Q: What does DFT-PBEsol give for wz-Al0.67Sc0.33N with a cation-site In concentration of 4.17% (stress-free, Al30Sc16In2N48 SQS supercell, one configuration) (remark: not checked against measurements)?
A: The lattice constant a is 3.283 Å and the lattice constant c is 5.014 Å.

Q: What does DFT-HSE06 give for antisite arsenic on the gallium sublattice in CuAu-I ordered In0.5Ga0.5As (ordered alloy, lowest-energy configuration for each charge state) (remark: not checked against measurements)?
A: The transition level above valence band (+2/+1) is 0.27 eV, the pressure coefficient of the transition level's height above the valence band (+2/+1) is 6 meV/GPa and the pressure coefficient of the transition level's depth below the conduction band (+2/+1) is 98 meV/GPa.

Task: estimate the optB88-vdW//rev-vdW-DF2 result for Al(CH3) adsorbed on Mo(110) (remark: the same calculation in rev-vdW-DF2 missed its lab check).
Answer: formation energy (against Al(s), CH4(g) and H2(g)) -0.73 eV

Task: estimate the RPBE-D3//r2SCAN+rVV10 result for HCOOH(ads) on dehydrated amorphous SiO2, 1.4 free OH per 100 Å², strained Si exposed (not dissociated, surface concentration 0.69E14 cm-2) (remark: the same calculation in r2SCAN+rVV10 missed its lab check; one small patch, and a learned potential made the glass; the surface is metastable, as it has a lower form; at best metastable, as a reacted form is lower in r2SCAN+rVV10).
Answer: adsorption energy (negative if bound) -0.70 eV

Task: estimate the scalar-relativistic r2SCAN result for an isolated system of one neutral aluminum atom and one neutral chromium atom (lowest-energy state found, separate α and β spatial orbitals).
Answer: net number of unpaired spins (0.15 Å apart) 1, net number of unpaired spins (0.2 Å apart) 1, net number of unpaired spins (0.25 Å apart) 1, net number of unpaired spins (0.35 Å apart) 1, net number of unpaired spins (0.4 Å apart) 1 and net number of unpaired spins (0.45 Å apart) 1

Q: What does transition-state theory on rev-vdW-DF2//r2SCAN+rVV10 give for tetrakis(dimethylamido)hafnium adsorbed on a full inhibitor layer of iodoethane (bound by EtI → C2H5* + I*; 2.7 per nm²) on bare Cu(111) (1.48 nm² cell) (remark: not checked against measurements; with estimated vibrations)?
A: The log10 of the rate constant of molecular desorption in s⁻¹ (150 °C) is 12.9.

Task: estimate the a mean-field microkinetic model on RPBE//rev-vdW-DF2 (worse than guessing on published processes) result for thermal ALD of WSi2 on Si-terminated tetragonal WSi2(112) using W(C6H6)2 and then Si2H6 (doses: 10 Pa for 2 s then 100 Pa for 10 s, with 5 s purges) (remark: this model missed its lab check; the model has no sink for the precursor's carbon, so any that stays limits growth; saturation is unsure, as dense layers rebuild the surface; no growth of WSi2, with solid SiC favoured; that may be false, as this functional puts deposition too far uphill; not yet steady).
Answer: net Si growth per cycle (400 °C) 0.012 atoms/nm² and net W growth per cycle (400 °C) 0.0062 atoms/nm²

Q: What does PBEsol on r2SCAN+rVV10 geometries give for a short-circuited Ru(0001)/Hf0.5Zr0.5O2(111)/Ru(0001) capacitor with a polar Pca2_1 film (ordered alloy, 6 cation layers thick, Ru (hcp) strained to the film's in-plane lattice, single up-polarized domain, abrupt interfaces, polarization zero at cubic fluorite, top interface enriched by 1/2 F per topmost cation) (remark: not checked against measurements)?
A: The shift of the top interface's electron barrier from the stoichiometric interface's is 0.09 eV.